Q: What does DFT-r2SCAN give for trigonal MgCd<sub>2</sub>Zn<sub>3</sub>S<sub>6</sub> (P3m1, no. 156) (P3m1 chemical order, 29% hetero-pairs)?
A: The volume is 21.9 Å³ per atom.